Computed values

1. SSe₃Zr₂ (No. 31), temperature: 600 K: r²SCAN+rVV10 frequency below which heat is carried (50%) 39 cm-1, frequency below which heat is carried (90%) 114 cm-1
2. A15 GeMo₃, temperature: 300 K: DFT-r2SCAN frequency below which heat is carried (50%) 123 cm-1, frequency below which heat is carried (90%) 219 cm-1
3. Ba₆O₁₂Ru₂Zn (No. 12), temperature: 300 K: DFT-r2SCAN frequency below which heat is carried (50%) 48 cm-1, frequency below which heat is carried (90%) 132 cm-1
4. BaO₆SbTa (No. 163), temperature: 600 K: DFT-r2SCAN frequency below which heat is carried (50%) 56 cm-1, frequency below which heat is carried (90%) 220 cm-1
5. Ba3SiS5 (Pnma), at 300 K: r²SCAN+rVV10 frequency below which heat is carried (50%) 33 cm-1, frequency below which heat is carried (90%) 86 cm-1
6. Ag₆O₄Sr (No. 52), temperature: 300 K: DFT-r2SCAN frequency below which heat is carried (50%) 26 cm-1, frequency below which heat is carried (90%) 130 cm-1
7. TiOCl (Pmmn), at 600 K: r²SCAN+U+rVV10 frequency below which heat is carried (50%) 103 cm-1, frequency below which heat is carried (90%) 511 cm-1
8. CuInS₄Y₂ (No. 63), temperature: 300 K: DFT-r2SCAN frequency below which heat is carried (50%) 70 cm-1, frequency below which heat is carried (90%) 160 cm-1
9. Cl₃Ti (No. 15), temperature: 300 K: r²SCAN+U+rVV10 frequency below which heat is carried (50%) 53 cm-1, frequency below which heat is carried (90%) 134 cm-1
10. Be₂CuGaSe₄ (No. 121), temperature: 600 K: DFT-r2SCAN frequency below which heat is carried (50%) 49 cm-1, frequency below which heat is carried (90%) 132 cm-1
11. BaGd₂NiO₅ (No. 71), temperature: 300 K: r²SCAN+U frequency below which heat is carried (50%) 65 cm-1, frequency below which heat is carried (90%) 274 cm-1
12. Cu₃LaS₃ (No. 148), temperature: 300 K: DFT-r2SCAN frequency below which heat is carried (50%) 40 cm-1, frequency below which heat is carried (90%) 76 cm-1